baddeleyite-type HfO2, point defect As_O, on the O site with 3 Hf neighbours at a mean 2.08 Å, net spin 1 μB at charge 0 and 0 μB at charge -1 / HSE06 (remark: one charge is never the lowest (negative U); such values missed their lab check) / FWHM at 0 K of the luminescence from electron capture by a centre of charge 0 0.49 eV
atomic Ni adsorbed on Ni-terminated δ-Ni2Si(100) (axes b < a < c) / rev-vdW-DF2 / net charge of the adsorbed species by Bader analysis -0.10 e / Δφ on adsorption at 1.05 nm² per adsorbate -0.04 eV / wavenumber of the stiffest harmonic adsorbate mode 205 cm^-1
SiH3SiH2SiH2 on Si-precovered (16.1 nm⁻²), Si-terminated CoSi2(111), 1.12 nm² cell / rev-vdW-DF2 (remark: this method missed its lab check on clean surfaces) / ΔE_form (ref. SiH4(g) and H2(g)) -0.87 eV
MoSi2 in I4/mmm, #139, atomic site-swapping disorder, long-range order parameter 0.90, where 1 is ordered and 0 random / PBEsol (remark: run without spin, though such a defect may be magnetic) / N(EF) 0.24 states/(eV atom) / total energy per atom referenced to the perfect lattice 0.156 eV per atom
the gas-phase dissociation ZnMe(OAc)⁺ → ZnMe + OAc⁺ (rearranged) / ωB97M-V//ωB97X-D3(BJ) (remark: not checked against measurements) / dissociation energy D_0 2.61 eV
gas-phase reaction YCp3 + NH3 → YCp2(NH2) + CpH / transition-state theory on ωB97M(2)//PBE0-D3(BJ) (remark: not checked against measurements; the saddle lies below the separated products; the barrier from the reactants' complex may be much higher) / log10 of the pseudo-first-order rate constant in s⁻¹ at 100 Pa of co-reactant and 200 °C -5.0 / log10 of the pseudo-first-order rate constant in s⁻¹ at 100 Pa of co-reactant and 300 °C -3.6 / log10 of the pseudo-first-order rate constant in s⁻¹ at 100 Pa of co-reactant and 400 °C -2.6
TiSi2 in Fddd, #70, oxygen diffusing interstitially, with a the shortest axis and c the longest, in the fastest direction, along [100], under 1 bar of O2, as if the solution stayed dilute and no compound formed / r²SCAN + harmonic transition-state theory (remark: not checked against measurements; reaching this path from the most stable site may cost more; beyond the dilute limit, so only a formal value) / common logarithm of the permeability coefficient in atoms per metre per second at 100 °C 24.6 / common logarithm of the permeability coefficient in atoms per metre per second at 400 °C 21.5 / common logarithm of the permeability coefficient in atoms per metre per second at 800 °C 20.2
low-density non-crystalline InGaZnO4 (mass density 4.75 g/cm³), O atom (bonded to 1 In, 1 Ga and 2 Zn; to 1 In, 1 Ga and 1 Zn without the defect; 3.09 Å from the defect) at interstitial H (charge -1; as H on metal; nearest metals Ga at 1.6 Å, In at 2.6 Å, Zn at 2.7 Å, In at 3.4 Å and Ga at 3.6 Å) / r2SCAN (remark: not checked against measurements; a learned potential made the glass; usually not the lowest form at this charge; without the cell's charged background, about 0.2 eV higher per unit of positive charge; with the core hole its sign may differ) / O 1s XPS binding energy shift (initial-state approximation) referenced to the mean of all O sites in the defect-free film -0.17 eV / initial-state O 1s core-level binding energy shift relative to the same atom in the defect-free structure -0.08 eV